## [Ni(pz)2(HfF6)] (pz = pyrazine)
PBE-D4 results
limiting pore aperture: 2.96 Å
E_bind(CO2): 61.5 kJ/mol
E_bind(C2H2): 60.2 kJ/mol
xenon binding strength: 36.0 kJ/mol

## [Cd(pz)2(ZrF6)] (pz = pyrazine)
PBE-D4 results
limiting pore aperture: 4.30 Å
E_bind(CO2): 46.2 kJ/mol
E_bind(C2H2): 48.2 kJ/mol